Calculated properties

- tetragonal Ti4MnCo in P4/mmm: DFT-r2SCAN interstitial electron count per f.u. 0.27
- tetragonal MgHf2Zr in P4mm: DFT-r2SCAN interstitial electron count per f.u. 0.05
- Y20Ge12C in P2/m: DFT-r2SCAN interstitial electron count per f.u. 0.65
- tetragonal Ti3Zn2 in I4/mmm: DFT-r2SCAN interstitial electron count per f.u. 0.28
- Zr4TiZn in Cmmm: DFT-r2SCAN interstitial electron count per f.u. 0.22
- tetragonal CaAgAl6 in P4/mmm: DFT-r2SCAN interstitial electron count per f.u. 0.57